compound & space group & theory & avg. Im ε_inter for λ from 800 to 2500 nm \\
\hline
Nb2Rh3Pt & No. 65 & r2SCAN & 45 \\
TaNbIr2 & No. 123 & r2SCAN & 15 \\
LaHg3 & No. 194 & r2SCAN & 41 \\
BaZn3 & No. 194 & r2SCAN & 26 \\